{"formula": "Mo3MnAl2", "sg": "P4mm", "xc": "PBEsol", "electronic density of states near the Fermi level (within about 0.2 eV) [states/eV per atom]": 0.668, "GH [GPa]": 98.88, "modulus of elasticity (Hill average) [GPa]": 255.1, "elastic stiffness c11 [GPa]": 340.0, "elastic stiffness c12 [GPa]": 123.0, "elastic stiffness c13 [GPa]": 154.4}